RPBE//r2SCAN+rVV10 gives the ligand transfer F* + Si(CH3)3(NMe2) → NMe2* + SiF(CH3)3, which hands NMe2 to a top Si atom (originally bonded to 3 O and 1 F) on (101) surface of α-cristobalite SiO2 with 4.9 F/nm² (1.63 nm² cell) (remark: not checked against measurements) an adsorption energy before reaction (negative if bound) of 0.91 eV, a reaction energy (from the separated reactants to the separated products) of -0.21 eV, a reaction energy (from the separated reactants to the adsorbed products, before desorption) of 0.09 eV and a desorption energy of the gaseous product of -0.30 eV.
HSE gives interstitial O in cubic Y2O3 in Ia-3 (charge -1, spin 1/2, about C1 symmetry, nucleus: O with 4 Y at 2.26 to 2.46 Å and 1 O at 2.29 Å, part of the defect and with the most spin) (remark: this charge is never the stable one) a net p spin on the atom (in its PAW sphere) of 0.556 electrons.
r²SCAN gives F-43m GaAs containing 6.9×10²⁰ cm⁻³ of Zn_Ga defects (3.12% of Ga sites) (periodic array of neutral dopants, at the undoped r2SCAN lattice, no spin-orbit coupling) (remark: not checked against measurements) a number of free holes per dopant of 1.
r²SCAN predicts that the hydrogen–silicon complex (H_i–Si_Hf) in ferroelectric orthorhombic hafnium oxide (charge -1, C1 symmetry, atom: the defect's H, with 1 Si as neighbours) has a single-atom (Einstein) wavenumber (stiffest axis, with all other atoms held) of 2699 cm-1, a single-atom (Einstein) wavenumber (middle axis, with all other atoms held) of 937 cm-1 and a single-atom (Einstein) wavenumber (softest axis, with all other atoms held) of 892 cm-1.
HSE06 ΔSCF on r2SCAN geometries predicts that an In atom (with a share of the trapped electrons; neighbours O at 2.10, 2.19 and 2.23 Å; nearest metal Zn at 2.65 Å; 2.6 Å from the defect) at interstitial H (charge -1; as a hydroxyl; nearest metals Ga at 2.4 Å, In at 2.6 Å, In at 2.6 Å, Zn at 3.0 Å and Ga at 3.2 Å) in amorphous InGaZnO4 (cooled at 270 K/ps) (remark: not checked against measurements; a learned potential made the glass; it may ionize in a larger cell; metals trap two of the electrons, and in HSE06 such forms are almost never as stable as charge +1; includes a lasting rearrangement of the glass; without the cell's charged background, about 0.2 eV higher per unit of positive charge) has a core-level In 3d binding-energy shift (relative to its element's mean in the defect-free film) of -0.91 eV.
r2SCAN+rVV10 gives Be-substituted Pbca ZrO2 (antipolar orthorhombic), Be/(all cations) = 9.38%, compensating O vacancy site fraction = 4.69% (stress-free, one quasi-random Zr29Be3O61 cell) a volume per cation site of 33.59 Å³.
r2SCAN-D4//ωB97X-D3(BJ) predicts that the removal of one oxygen atom from an isolated GeOF2 molecule to leave GeF2 (remark: not checked against measurements) has a bond dissociation energy at 0 K of 3.06 eV.
LAK on r2SCAN geometries predicts that an O atom (bonded to 1 In, 1 Ga and 2 Zn at 1.90 to 2.48 Å) in amorphous indium gallium zinc oxide with an atomic ratio of In:Ga:Zn = 1:1:2 (defect-free, quenched sample 5) (remark: such values missed their lab check; a learned potential made the glass) has a quadrupole coupling C_Q of ¹⁷O of 2.78 MHz.
CCSD(T)//ωB97X-D3(BJ) gives the electron-induced dipolar dissociation of gaseous RuH(CO) into H⁻ and Ru(CO)⁺ (remark: not checked against measurements) a thermochemical threshold energy at 0 K of 9.68 eV.
RPBE predicts that Cu(110) under 1.5% of biaxial tension has a work function of 4.22 eV.
LAK ΔSCF on r2SCAN geometries predicts that the mean line of the regular O atoms 3 to 5.5 Å from the metal in the amorphous ZrO2 in a stack of TiN(001)/a-ZrO2/TiN(001) stack (remark: one small model of the interface; the stack has a lower, rebuilt form; the oxide's binding energies are probably too high) has a core-level O 1s binding energy (from the Fermi level, calibrated to one measured line) of 530.83 eV.
r2SCAN+rVV10 gives a free-standing (101) film of 5 cation layers cut from tetragonal (P42/nmc) ZrO2 (indexed on a 3.6 × 3.6 × 5.2 Å cell, with 3 NH3 taken up on each face per 45 Å² cell) (remark: not checked against measurements) an energy of the crystal that it was cut from relative to the bulk monoclinic (P21/c) phase of 60.9 meV per cation.